ωB97M-V//r2SCAN+rVV10 run on GaF3(01-12) surface at its five-coordinated site, reaction Ga* + 3 F* + 2 Sn(acac)2(g) → Ga vacancy + GaF(acac)2(g) + 2 SnF(acac)(g) at a top Ga atom (originally bonded to 5 F), 2.01 nm² cell (remark: r2SCAN+rVV10 missed its lab check on which materials etch) finished: overall reaction energy per atom removed = 3.07 eV
r2SCAN+rVV10 run on HfF4(100) slab with one more HfF4 unit, reaction Hf* + 4 F* + PMe3(g) → HfF4(PMe3)(g) at the added Hf atom (originally bonded to 6 F), 1.52 nm² cell (remark: not checked against measurements) finished: overall reaction energy per atom removed = 1.12 eV